Simulation summary

GeHgS (space group Pmmn), neutral vacant S site (Va$_{S}$), S-rich regime; r²SCAN+rVV10; formation energy: 1.9 eV
Cu$_2$Rb$_2$S$_4$Th (space group C2/m), neutral vacant Cu site (Va$_{Cu}$), Cu-rich regime; r²SCAN; formation energy: 0.7 eV
NSc$_3$Zn (space group R$\bar{3}$c), neutral vacant N site (Va$_{N}$), N-rich regime; r²SCAN; formation energy: 5.0 eV
Hf$_4$N$_2$Si (space group Cmcm), neutral vacant N site (Va$_{N}$), N-rich regime; r²SCAN; formation energy: 3.7 eV
Bi3SbSe6 (space group R3m), neutral Se vacancy, Se-rich; r²SCAN+rVV10; formation energy: 1.8 eV
B$_2$O$_5$Pb$_2$ (space group P1), neutral vacant O site (Va$_{O}$), O-rich regime; r²SCAN; formation energy: 3.9 eV
Tl2Te3 (space group Cc), neutral Tl vacancy, Tl-rich; r²SCAN+rVV10; formation energy: 0.9 eV
Mn$_2$O$_7$PV (space group Cm), neutral vacant O site (Va$_{O}$), O-rich regime; r²SCAN+U; formation energy: 4.5 eV
TiV2O4 (space group Fd-3m), neutral Ti vacancy, Ti-rich; r²SCAN+U; formation energy: 4.7 eV
HfN$_2$Tm (space group P4/mmm), neutral vacant N site (Va$_{N}$), N-rich regime; r²SCAN; formation energy: 4.1 eV
O$_4$Ti$_2$V (space group Fdd2), neutral vacant vanadium site (Va$_{V}$), V-rich regime; r²SCAN+U; formation energy: 0.6 eV
LaN$_4$Ta$_2$ (space group Cmcm), neutral vacant N site (Va$_{N}$), N-rich regime; r²SCAN; formation energy: 2.7 eV
Sr4MgFe3O12 (space group Im-3m), neutral O vacancy, O-rich; r²SCAN; formation energy: 0.3 eV
HfN$_6$Zr$_4$ (space group Cmcm), neutral vacant N site (Va$_{N}$), N-rich regime; r²SCAN; formation energy: 3.3 eV
AsErSeZn (space group P4/nmm), neutral vacant Se site (Va$_{Se}$), Se-rich regime; r²SCAN; formation energy: 5.0 eV
Ge$_3$Mo$_5$ (space group I4/mcm), neutral vacant Mo site (Va$_{Mo}$), Mo-rich regime; PBEsol; formation energy: 0.8 eV
Hf$_3$InN$_2$ (space group P6$_3$/mmc), neutral vacant N site (Va$_{N}$), N-rich regime; r²SCAN; formation energy: 3.7 eV
V5Si3N (space group P63/mcm), neutral N vacancy, N-rich; r²SCAN; formation energy: 1.4 eV
Li4CuAgGe2 (space group I-42d), neutral Cu vacancy, Cu-rich; r²SCAN+rVV10; formation energy: 0.9 eV
Cd$_2$Se$_3$Zn (space group Imm2), neutral vacant Zn site (Va$_{Zn}$), Zn-rich regime; r²SCAN; formation energy: 3.8 eV
AgAlGeSe$_4$ (space group I$\bar{4}$), neutral vacant Se site (Va$_{Se}$), Se-rich regime; r²SCAN; formation energy: 2.2 eV
MAX-phase GaNTi$_2$, neutral vacant N site (Va$_{N}$), N-rich regime; r²SCAN; formation energy: 5.1 eV
LaPd$_6$Sn$_4$ (space group P$\bar{6}$m2), neutral vacant Sn site (Va$_{Sn}$), Sn-rich regime; r²SCAN; formation energy: 2.0 eV
In$_2$Mg$_2$Te$_5$ (space group P$\bar{3}$m1), neutral vacant Mg site (Va$_{Mg}$), Mg-rich regime; r²SCAN; formation energy: 3.3 eV
CdGaSbTe (space group R3m), neutral Cd vacancy, Cd-rich; r²SCAN+rVV10; formation energy: 1.8 eV
Fe$_5$Ir$_3$ (space group Cmmm), neutral vacant Ir site (Va$_{Ir}$), Ir-rich regime; r²SCAN; formation energy: 1.8 eV
InSb$_2$Se$_3$ (space group C2/m), neutral vacant Sb site (Va$_{Sb}$), Sb-rich regime; r²SCAN+rVV10; formation energy: 0.2 eV
Mg2Pt3Ga (space group R-3m), neutral Pt vacancy, Pt-rich; r²SCAN; formation energy: 2.2 eV
Ba$_3$MoO$_9$Sc$_2$ (space group P$\bar{3}$m1), neutral vacant O site (Va$_{O}$), O-rich regime; r²SCAN; formation energy: 4.8 eV
Mn$_3$Pd$_5$Sn$_2$ (space group R$\bar{3}$m), neutral vacant Mn site (Va$_{Mn}$), Mn-rich regime; r²SCAN; formation energy: 1.1 eV
Cs$_2$Se$_3$V (space group Cmcm), neutral vacant vanadium site (Va$_{V}$), V-rich regime; r²SCAN+rVV10; formation energy: 4.1 eV
GeNTi$_2$ (space group P6$_3$/mmc), neutral vacant Ge site (Va$_{Ge}$), Ge-rich regime; r²SCAN; formation energy: 1.5 eV